DFT results

transition-state theory on rev-vdW-DF2//r²SCAN+rVV10 gives the reaction LaCp3 → C15H14La* + H* (by C-H scission; LaCp3 = tris(cyclopentadienyl)lanthanum) at a full inhibitor layer of butanethiol (bound by BuSH → C4H9S* + ½ H2; 6.1 per nm²) on bare W(110) slab (in-plane cell area 1.48 nm², pressure of the gas 10 Pa) (remark: not checked against measurements; from a constrained structure, not a true saddle; the inhibitors move aside, over an unknown barrier; with estimated vibrations) an activation energy for reaction out of the adsorbed state from the Arrhenius equation at 250 °C of 7.38 eV, a log10 of the forward rate constant from the adsorbed state (s⁻¹) at 250 °C of -60.1 and a log10 of the reaction probability at 250 °C of -73.5.
transition-state theory on optB88-vdW//r²SCAN+rVV10 predicts that the reaction Ta(NtBu)(NMe2)3 → C10H26N4Ta* + H* (by C-H scission; Ta(NtBu)(NMe2)3 = (tert-butylimido)tris(dimethylamido)tantalum) at a full inhibitor layer of butanethiol (bound by BuSH → C4H9S* + ½ H2; 6.1 per nm²), less one molecule per cell, on bare Cu(111) slab (in-plane cell area 1.48 nm², pressure of the gas 10 Pa) (remark: not checked against measurements; a surface atom is drawn up, over an unknown barrier; an unconfirmed saddle; its electronic state is in doubt; with estimated vibrations) has an activation energy for reaction out of the adsorbed state from the Arrhenius equation at 250 °C of 2.45 eV, a log10 of the forward rate constant from the adsorbed state (s⁻¹) at 250 °C of -12.5 and a log10 of the reaction probability at 250 °C of -24.4.
transition-state theory on ωB97M-V//r²SCAN+rVV10 gives the reaction [C4H9S]* + HfCl4 → Cl* + [C4H9S]HfCl3* at a full inhibitor layer of butanethiol (bound by BuSH + OH* → C4H9S* + H2O; 3.8 per nm²) on hydroxylated monoclinic HfO$_{2}$($\bar{1}$11) slab with a terminal OH density of 2.3 nm⁻² and a bridging OH density of 2.3 nm⁻² (in-plane cell area 1.31 nm², pressure of the gas 10 Pa) (remark: not checked against measurements; from a constrained structure, not a true saddle; the top may be a constrained point on the way into the layer; the top of the way in, as none of the reaction's own was located; with estimated vibrations) an activation energy for reaction out of the adsorbed state from the Arrhenius equation at 250 °C of 0.80 eV, a log10 of the forward rate constant from the adsorbed state (s⁻¹) at 250 °C of 6.3 and a log10 of the site-normalised forward rate (s⁻¹) at 250 °C, reverse step neglected of 3.1.
transition-state theory on optB88-vdW//r²SCAN+rVV10 predicts that the reaction O-H* + Y(MeCp)3 → O-Y(MeCp)2* + MeCpH (Y(MeCp)3 = tris(methylcyclopentadienyl)yttrium) on a-SiO$_{2}$ with an OH site density of 4.1 sites/nm² (in-plane cell area 1.45 nm², pressure of the gas 10 Pa) (remark: r2SCAN+rVV10 missed its lab check on sticking probabilities; one patch of a glass that a learned potential made; the slab has a lower form) has an activation energy for reaction out of the adsorbed state from the Arrhenius equation at 250 °C of 0.48 eV, a log10 of the forward rate constant from the adsorbed state (s⁻¹) at 250 °C of 8.2, a log10 k$_{r}$ (reverse reaction, k$_{r}$ in s⁻¹) at 250 °C of 4.4 and a log10 of the reaction probability at 250 °C of 0.0.